Crystal & Symmetry & Case & Functional & Result \\
\hline
tungsten(VI) oxide & No. 221 & +1.5% uniaxial strain along [111] & PET-MAD-S 1.6 (machine-learned potential) & energy relative to the unstrained cell 1.627 meV/atom; uniaxial stress, positive in tension 2.616 GPa \\
FeMnSSe & R3m & +2.4% biaxial strain in the (10-10) plane & MACE-MPA-0 (machine-learned potential) & energy relative to the unstrained cell 6.179 meV/atom; mean in-plane stress, positive in tension 2.356 GPa \\
AlGaInAs$_{3}$ & No. 8 & +0.5% uniaxial strain along [001] & SevenNet-l3i5 (machine-learned potential) & energy relative to the unstrained cell 0.106 meV/atom; uniaxial stress, positive in tension 0.266 GPa \\
ZrHfGe$_{2}$O$_{8}$ & No. 82 & -1% biaxial strain in the (100) plane & MACE-MPA-0 (machine-learned potential) & energy relative to the unstrained cell 2.564 meV/atom; mean in-plane stress, positive in tension -3.884 GPa \\
ordered CdS$_{0.5}$Se$_{0.5}$ & No. 156 & +1.5% uniaxial strain along [0001], other dimensions held & Stillinger-Weber (force field) & energy relative to the unstrained cell 2.024 meV/atom; uniaxial stress, positive in tension 1.635 GPa \\
AgLi$_{2}$HF$_{2}$ & No. 164 & -2.25% biaxial strain in the (0001) plane, other dimensions held & PBEsol & energy relative to the unstrained cell 4.616 meV/atom; mean in-plane stress, positive in tension -3.516 GPa \\
VMnB4 & Pmmm & +1.2% biaxial strain in the (100) plane & MACE-MPA-0 (machine-learned potential) & energy relative to the unstrained cell 3.434 meV/atom; mean in-plane stress, positive in tension 5.874 GPa \\
Ga$_{6}$InSb$_{7}$ & No. 44 & +1.5% uniaxial strain along [010], other dimensions held & MACE-MPA-0 (machine-learned potential) & energy relative to the unstrained cell 1.821 meV/atom; uniaxial stress, positive in tension 1.252 GPa \\
trigonal dititanium carbide & No. 166 & -1% biaxial strain in the (10-10) plane & GFN1-xTB (tight binding) & energy relative to the unstrained cell 2.573 meV/atom; mean in-plane stress, positive in tension -3.665 GPa \\
CoMoTi & No. 46 & -1.2% biaxial strain in the (100) plane & PET-OMat-S (machine-learned potential) & energy relative to the unstrained cell 4.109 meV/atom; mean in-plane stress, positive in tension -3.886 GPa \\
γ''-iron mononitride & - & +2.4% biaxial strain in the (001) plane, other dimensions held & PET-MAD-S 1.6 (machine-learned potential) & energy relative to the unstrained cell 19.10 meV/atom; mean in-plane stress, positive in tension 13.06 GPa \\
Bi$_{2}$OsFeI$_{2}$ & No. 10 & +1.5% biaxial strain in the (100) plane & SevenNet-0 (machine-learned potential) & energy relative to the unstrained cell 1.264 meV/atom; mean in-plane stress, positive in tension 0.519 GPa \\